Calculated properties

Task: estimate the RPBE result for a lone copper adatom at a close-packed step on Cu(100) whose edge has manganese in every second site (remark: the same calculation in r2SCAN+rVV10 missed its lab check on metal adatoms; the added element's arrangement is assumed).
Answer: atomic adsorption energy at the ascending step edge, relative to the free atom (negative if bound) -2.899 eV

Q: What does DFT (PBEsol) give for a single Ag atom adsorbed at a close-packed step of Mo(110) (remark: the same calculation in r2SCAN+rVV10 missed its lab check on metal adatoms)?
A: The atomic adsorption energy at the ascending step edge, relative to the free atom (negative if bound) is -3.457 eV.

Task: estimate the r2SCAN+rVV10 result for a lone rhodium adatom at a B step on Rh(111) whose edge has zinc in every second site (remark: this method missed its lab check on metal adatoms; the adatom is metastable, as it's lower once it enters or rearranges the surface; the slab's magnetism may be an artefact; the added element's arrangement is assumed).
Answer: atomic adsorption energy at the ascending step edge, relative to the free atom (negative if bound) -5.024 eV

Q: What does DFT (PBEsol) give for an isolated Ru adatom at the B step of Ru(0001) (triangular microfacet) whose edge row has In in every third site (remark: the same calculation in r2SCAN+rVV10 missed its lab check on metal adatoms; the adatom is metastable, as it's lower once it enters or rearranges the surface; functionals disagree on its spin; the added element's arrangement is assumed)?
A: The atomic adsorption energy at the ascending step edge, relative to the free atom (negative if bound) is -6.808 eV.